First-principles data

crystal & symmetry & theory & mean Cd-site bond distance (CN = 6) [Å] \\
\hline
Cd2C3 & C2/m & r2SCAN & 2.522 \\
CdY4Se7 & Cm & PBEsol & 2.808 \\